We ran r2SCAN on CuIn3Se5 [No. 20] (temperature: 300) and found that its r2SCAN-BTE phonon thermal conductivity at 300 K, maximised over all directions is 3.65 W/m·K, its r2SCAN-BTE orientationally averaged lattice thermal conductivity at 300 K in the isotopically pure limit is 3.33 W/m·K, its r2SCAN BTE 4ph share of heat-carrying phonon scattering at T = 300 K is 11.6 %, its phonon MFP at 50% of cumulative κL at 300 K from the Boltzmann transport equation with r2SCAN is 89.5 nm, its κL along a at 300 K (BTE, r2SCAN) is 3.50 W/m·K and its r2SCAN lattice thermal conductivity κL in the b direction at 300 K from the phonon Boltzmann equation is 2.77 W/m·K.

We ran HSE06 on Ag2PbTe2S [Cmc21] and found that its calculated VBM–CBM gap is 0.12 eV.

We ran LDA on ScGe2 [Cmcm] and found that its modulus of rigidity is 69 GPa and its modulus of elasticity is 167 GPa.

We ran r2SCAN on beta-lithium beryllium silicate and found that its bulk modulus B is 116 GPa.